Calculated properties

formula  space group  functional  result  lab value
monoclinic MnC₆N₂H₄Br₂  P2₁, #4  r2SCAN+rVV10  gap slope with pressure 38.6 meV/GPa; computed gap slope with log volume -0.44 eV; computed least direct gap slope with log volume -0.57 eV; log moment slope with log volume 0.03; hydrostatic bulk modulus 11.5 GPa  -
C6H14Cl3N2NaO8  P-1  r2SCAN+rVV10  gap slope with pressure 29.7 meV/GPa; computed gap slope with log volume -0.58 eV; computed least direct gap slope with log volume -0.08 eV; hydrostatic bulk modulus 19.6 GPa  -
MgMnInO4  P4122  r2SCAN+U  gap slope with pressure -6.4 meV/GPa; computed gap slope with log volume 0.99 eV; computed least direct gap slope with log volume 0.78 eV; log moment slope with log volume 0.20; hydrostatic bulk modulus 156 GPa  -
rhombohedral ScPb₄Sb₃O₁₃  R3m, #160  r2SCAN  gap slope with pressure -1.9 meV/GPa; computed gap slope with log volume 0.27 eV; computed least direct gap slope with log volume -1.03 eV; hydrostatic bulk modulus 141 GPa  -
monoclinic Al₄MgO₇  C2/c, #15  r2SCAN  gap slope with pressure 41.5 meV/GPa; computed gap slope with log volume -5.82 eV; computed least direct gap slope with log volume -5.82 eV; hydrostatic bulk modulus 140 GPa  -
CdZnS2  I-42d  r2SCAN  gap slope with pressure 44.2 meV/GPa; computed gap slope with log volume -3.05 eV; computed least direct gap slope with log volume -3.05 eV; hydrostatic bulk modulus 68.9 GPa  Cd0.5Zn0.5S (alloy): pressure slope of the gap 53 meV/GPa
orthorhombic NbFeSr₄O₈  Cmmm, #65  r2SCAN+U  gap slope with pressure -8.3 meV/GPa; computed gap slope with log volume 1.08 eV; computed least direct gap slope with log volume 1.11 eV; log moment slope with log volume 0.04; hydrostatic bulk modulus 131 GPa  -
γII-lithium iron orthosilicate  -  r2SCAN+U  gap slope with pressure 33.8 meV/GPa; computed gap slope with log volume -2.70 eV; computed least direct gap slope with log volume -2.70 eV; log moment slope with log volume 0.06; hydrostatic bulk modulus 79.7 GPa  -